triclinic BaAs2Te2S2 (space group #2) by r2SCANh -> formation energy -0.77 eV per atom